Computed values

compound & space group & theory & remark & net magnetic moment μ [μB/atom] \\
\hline
PbSi$_{3}$ & P-4m2, #115 & r2SCAN+rVV10 & - & 0.00 \\
Ba$_{3}$Mg$_{4}$Sn$_{4}$ & Immm, #71 & r2SCAN & - & 0.00 \\
NdYCl$_{3}$ & C2/m, #12 & r2SCAN+rVV10 & 4f moments left out & 0.00 \\
Sr$_{3}$Pd$_{2}$Sn$_{7}$ & Cmmm, #65 & r2SCAN & - & 0.00 \\
Sc$_{5}$NbN$_{4}$ & C2/m, #12 & r2SCAN & - & 0.00 \\
Li$_{4}$Cu$_{2}$Ag$_{3}$ & P-1, #2 & r2SCAN & - & 0.00 \\
Fe$_{4}$GaAl$_{3}$ & I4/mmm, #139 & r2SCAN & - & 0.00 \\
cesium tetraperoxotantalate (Cs$_{3}$Ta(O$_{2}$)$_{4}$) & I-42m, #121 & r2SCAN & - & 0.00 \\
BaBeSiO$_{4}$ & Cm, #8 & r2SCAN & - & 0.00 \\
Ni$_{2}$Mn$_{3}$O$_{8}$ & P6$_{3}$mc, #186 & r2SCAN+U+rVV10 & - & 0.00 \\
HgCd3 & P63/mmc & r2SCAN & - & 0.00 \\
Dy$_{2}$CO & R-3m, #166 & r2SCAN & 4f moments left out & 0.00 \\
SrLa4Te5 & I4/m & r2SCAN+rVV10 & - & 0.00 \\
LuTiTaO$_{6}$ & P2$_{1}$/c, #14 & HSE06 & - & 0.00 \\
Nb$_{5}$C$_{4}$ & I4/m, #87 & r2SCAN & - & 0.00 \\
Hf3MnCo8 & R3m & r2SCAN & - & 1.12 \\
CaSb$_{4}$Te$_{7}$ & P-3m1, #164 & r2SCAN+rVV10 & - & 0.00 \\
BaAu$_{2}$O$_{4}$ & I4$_{1}$/a, #88 & HSE06 & - & 0.00 \\
ScGaO$_{3}$ & Pnma, #62 & r2SCAN & - & 0.00 \\
beta-tellurium dioxide & - & HSE06+D3 & - & 0.00 \\
ReOsC & P6$_{3}$mc, #186 & rev-vdW-DF2 & - & 0.00 \\
HfTiAl & P-3m1, #164 & r2SCAN & - & 0.26 \\
rubidium tantalate (RbTaO$_{3}$) & R3m, #160 & r2SCAN & - & 0.00 \\
bismuth oxide (Bi$_{2}$O$_{3}$) & Pccn, #56 & HSE06 & - & 0.00 \\